DFT results

Formula	Method	Remark	Result
non-crystalline S0.44Ge0.36Se0.2	r2SCAN with HSE06's shift	a learned potential made the glass; this method failed a lab check: Tauc gap, between like materials	calculated Tauc gap 2.07 eV
non-crystalline Sb0.54Se0.46	r²SCAN	a learned potential made the glass	static relative permittivity ε_r 34.8
non-crystalline Si0.48Al0.47P0.05O1.79	r²SCAN	a learned potential made the glass	static relative permittivity ε_r 5.26
non-crystalline Si-S-Se (30 at.% S and 20 at.% Se, balance Si)	r²SCAN	a learned potential made the glass	static relative permittivity ε_r 7.41